Task: estimate the r2SCAN result for triclinic Rh₇Ta₄Hf₂Sb₆As in P1.
Answer: net magnetization 0.00 μB per atom

Task: estimate the r2SCAN+U result for orthorhombic titanium tungsten oxide Ti₂₁W₂O₄₈ in Amm2.
Answer: net magnetization 0.00 μB per atom

Q: What does r2SCAN give for tetragonal bismuth orthophosphate in I4₁/amd?
A: The net magnetization is 0.00 μB per atom.

Task: estimate the r2SCAN result for orthorhombic copper indium hafnium selenide CuInHfSe₃ in Cmcm.
Answer: net magnetization 0.00 μB per atom

Q: What does r2SCAN+rVV10 give for In4TeSe5 in Imma?
A: The net magnetization is 0.00 μB per atom.

Q: What does r2SCAN give for orthorhombic trizirconium tetranitride?
A: The net magnetization is 0.00 μB per atom.

Q: What does HSEsol give for monoclinic Mg₂₆AgSe₂₆At in Cm?
A: The net magnetization is 0.00 μB per atom.

Task: estimate the r2SCAN+rVV10 result for monoclinic zinc aluminum chromium telluride Zn₂Al₄Cr₃Te₁₂ in C2/m (remark: the magnetic order is undecided).
Answer: net magnetization 0.48 μB per atom

Task: estimate the r2SCAN result for rhombohedral titanium gold carbide Ti₂Au₂C in R3̄m.
Answer: net magnetization 0.00 μB per atom

Task: estimate the r2SCAN+U result for monoclinic FeAl₈As₉O₃₆ in C2 (remark: the magnetic order is undecided).
Answer: net magnetization 0.09 μB per atom

Task: estimate the r2SCAN result for orthorhombic palladium chromium oxide PdCrO₄ in Cmmm.
Answer: net magnetization 0.00 μB per atom

Q: What does r2SCAN give for tetragonal yttrium oxide iodide in P4/nmm?
A: The net magnetization is 0.00 μB per atom.

Q: What does r2SCAN give for ErPt6Ga3 in R-3c (remark: 4f moments left out)?
A: The net magnetization is 0.00 μB per atom.

Q: What does r2SCAN give for orthorhombic lanthanum scandium sulfide LaSc₂S₄ in Cmcm?
A: The net magnetization is 0.00 μB per atom.

Q: What does r2SCAN give for orthorhombic rubidium yttrium copper sulfide RbY₂CuS₄ in Cmcm?
A: The net magnetization is 0.00 μB per atom.

Task: estimate the r2SCAN result for orthorhombic barium iridium antimonide BaIrSb₂ in Cmcm.
Answer: net magnetization 0.00 μB per atom